Simulation summary

Crystal & Symmetry & Case & Functional & Remark & Result \\
\hline
(110) Mo$_{2}$AsS$_{2}$ surface & P2$_{1}$/m & 11.2 Å thick layer & vdW-DF2 & doubtful: the cell's symmetry or starting geometry may have kept it from a lower structure & work function 4.38 eV \\
zircon-type EuCrO$_{4}$ & - & - & DFT-r2SCAN & - & calculated E$_{gap}$ 0.00 eV \\
Y$_{6}$PdCu$_{5}$ intermetallic & Cmmm & Cu-site Pt (site 2 of 3), 1 of 15 replaced & BEEF-vdW & - & density of states within about 0.4 eV of the Fermi energy 0.722 states/eV per atom \\
RhCoZnAl intermetallic & F-43m & (110)-oriented surface, 8.2 Å thick layer & DFT-HSE06 & - & calculated E$_{gap}$ 0.00 eV \\
magnesium yttrium aluminum germanide (MgYAlGe$_{2}$) & P3m1 & (11-20)-oriented surface, 6.4 Å thick layer & DFT-HSE06 & - & electron affinity (EA) 4.18 eV \\
Ba2AuCu & Pmc21 & - & DFT-PBEsol & - & density of states within about 0.4 eV of the Fermi energy 0.663 states/eV per atom \\
lanthanum platinum arsenide (LaPtAs) & I4$_{1}$md & (110)-oriented surface, 8.9 Å thick layer & DFT-HSE06 & - & calculated E$_{g}$ (direct) 0.428 eV \\
titanium niobium boride (Ti$_{2}$NbB$_{4}$) & Immm & Nb-site Ta, 1 of 5 replaced & DFT-r2SCAN & - & density of states within about 0.4 eV of the Fermi energy 0.283 states/eV per atom \\
CsRbCd2P2 & P-3m1 & - & DFT (LDA) & - & calculated energy separation between the highest filled and lowest empty states 0.106 eV \\
aluminum zirconium carbide (Al$_{4}$Zr$_{2}$C$_{5}$) & C2/m & Al-site Pb (site 1 of 2), 1 of 12 replaced & DFT-r2SCAN & - & lattice constant a 5.830 Å; cell parameter along the b axis 3.366 Å; lattice constant c 14.00 Å; average distance from the dopant site to its 4 nearest neighbors 2.231 Å; relative variation of the volume per atom 2.924 % \\
ordered HfSe$_{1.5}$Te$_{0.5}$ & Pm & neutral Se antisite on the Te site, supercell of 24 atoms & GW (G0W0@HSE06) & - & calculated maximum bandgap in the neighbourhood of the Fermi energy 0.850 eV; calculated energy separation between the highest filled and lowest empty states 0.850 eV \\
cesium lanthanum telluride (CsLaTe$_{2}$) & R3m & (11-20)-oriented surface, 4.7 Å thick layer & PBEsol+D3(BJ) & - & ionization energy 4.68 eV \\
GaAlBAs3 & Imm2 & (100) surface, 9.4 Å film & DFT-r2SCAN & - & ionization energy 4.88 eV \\
SrSiAs$_{2}$O$_{8}$ & C2/m & - & SevenNet-l3i5+D3(BJ) (machine-learned potential) & - & E$_{form}$ -1.99 eV/atom \\
(001) ordered Ga$_{0.2}$Al$_{0.8}$N surface & Immm & 21.7 Å thick layer & TASK & - & ionization energy 4.41 eV \\
Sr$_{2}$Ag$_{3}$ZnAl$_{4}$ intermetallic & P-4m2 & Al-site Pb (site 1 of 3), 6.25% Pb doping & DFT-PBEsol & - & lattice constant a 4.440 Å; lattice constant c 10.89 Å; average distance from the dopant site to its 4 nearest neighbors 2.811 Å; relative variation of the volume per atom 1.512 % \\
Mg5AgIn4 & P4/mmm & (110) surface, 4.6 Å film & r2SCAN+SOC & - & density of states within about 0.2 eV of the Fermi energy 0.426 states/eV per atom \\
MnHfF6 & Fm-3m & - & DFT-HSE06 & - & calculated maximum bandgap in the neighbourhood of the Fermi energy 5.819 eV; calculated energy separation between the highest filled and lowest empty states 5.819 eV; highest spin moment of any atom 4.476 μ_B \\
Na2PtTe2 & Cmc21 & - & DFT-PBEsol & - & S-wave velocity of the polycrystalline material 1.205 km/s; elastic Debye temperature θ$_{D}$ 134.8 K \\
Pt$_{2}$PdNi$_{4}$ intermetallic & R3m & (11-20)-oriented surface, 6.6 Å thick layer & DFT-PBEsol & - & work function 4.88 eV \\
ordered YOBr$_{0.5}$I$_{0.5}$ & P4mm & - & DFT (LDA) & doubtful & m$_{e}$* 0.49 mₑ \\
Ru2PtNiAl4 & P4/mmm & Co substituting for Ni, 1 in 4 & DFT-HSE06 & - & density of states within about 0.4 eV of the Fermi energy 0.188 states/eV per atom; DOS spin polarization near E$_{F}$ 5.36 %; total spin moment m$_{s}$ of the cell 0.891 μ_B; highest spin moment of any atom 1.480 μ_B \\
RuPt$_{4}$Cu$_{2}$Al intermetallic & P4/mmm & - & SCAN+rVV10 & - & density of states within about 0.4 eV of the Fermi energy 0.831 states/eV per atom \\
Ca$_{2}$LaAu$_{2}$ intermetallic & P4/mbm & - & DFT-r2SCAN & - & E$_{form}$ -0.70 eV/atom \\
KNaTa2S6 & Cm & - & DFT-PBEsol & - & polycrystalline shear modulus in the Voigt-Reuss-Hill approximation 17.47 GPa; polycrystalline Young's modulus (Hill) 45.04 GPa; frequency of the highest optical mode at Γ in the computed cell 451.8 cm-1; Poisson's ratio ν$_{H}$ in the Hill approximation 0.289; v$_{L}$ (polycrystal) 3.573 km/s; S-wave velocity of the polycrystalline material 1.946 km/s \\
SnGe & Cm & As substituting for Ge (next to 2 Ge and 2 Sn), 1 in 18 & DFT-PBEsol & - & substitutional energy 0.20 eV \\
ZrPd$_{2}$Cu intermetallic & Pmmn & (100)-oriented surface, 6.8 Å thick layer & vdW-DF3-opt1 & - & density of states within about 0.2 eV of the Fermi energy 0.360 states/eV per atom \\
CrRh$_{7}$ intermetallic & Fm-3m & neutral Cr vacancy, supercell of 32 atoms & DFT-HSE06 & - & density of states within about 0.4 eV of the Fermi energy 0.781 states/eV per atom; DOS spin polarization near E$_{F}$ 12.81 %; highest spin moment of any atom 3.274 μ_B \\
Pu & Fddd & (010) surface, 12.4 Å film & DFT-HSE06 & - & density of states within about 0.2 eV of the Fermi energy 1.157 states/eV per atom \\
RhCu$_{5}$ intermetallic & C2/m & (010)-oriented surface, 7.3 Å thick layer & DFT-r2SCAN & - & average distance from each atom to its closest neighbor 2.499 Å; height difference between the highest and lowest nuclei in the film 5.479 Å; shortest nearest-neighbor distance 2.486 Å \\
Sn$_{2}$Si$_{7}$C$_{3}$ & Cm & - & PET-OMat-S (machine-learned potential) & - & volume per atom 16.7 Å³ per atom \\
niobium cobalt telluride (NbCoTe$_{2}$) & Cmce & 2D sheet, layer count 1 & DFT-PBEsol & doubtful: it includes the strain energy of another functional's geometry & E$_{form}$ -0.29 eV/atom \\